Calculated properties

r²SCAN run on amorphous Ga-Zn oxide (Ga:Zn = 2:1), Ga atom (bonded to 4 O; 3.97 Å from the defect) at interstitial H (charge +1; as a hydroxyl; nearest metals Ga at 2.4 Å, Ga at 2.4 Å, Ga at 2.6 Å, Ga at 2.9 Å and Ga at 2.9 Å) (remark: not checked against measurements; a learned potential made the glass; includes a lasting rearrangement of the glass; without the cell's charged background, about 0.2 eV higher per unit of positive charge; with the core hole its sign may differ) finished: initial-state Ga 1s core-level binding energy shift relative to the Ga average in the defect-free film = -0.05 eV, initial-state Ga 1s core-level shift (CLS) from the same atom's binding energy in the pristine structure = -0.13 eV